{"formula": "WC-type CMo (112̄0)", "case": "8.7 Å thick layer", "xc": "PBE", "electron work function [eV]": 4.25, "experimental value": "CMo (phase not stated): work function = 3.8 eV"}